Simulation summary

Calculations on In₃AlN₂As₂ [No. 8] with DFT (r2SCAN) yield a density of states within about 0.2 eV of the Fermi level of 0.120 states/eV per atom.